First-principles data

[PBEsol ΔSCF on r2SCAN+rVV10 geometries] hydroxyl-covered monoclinic HfO₂(001) with a bridging OH density of 7.6 × 10¹⁴ cm⁻², surface Hf atom (bonded to 6 O, and to F of the adsorbate; 1.1 Å below the adsorbate-free surface's top heavy atom) beside reacted ClF3 (split into ClF2 (on Hf and O) and F (on Hf)), surface coverage 0.95 nm⁻² (remark: its lab check passed, but had no case like this; other products may be lower; less sure for a transition metal in a compound): binding energy offset of the hafnium 4f7/2 photoemission peak from the substrate's own peak = 0.63 eV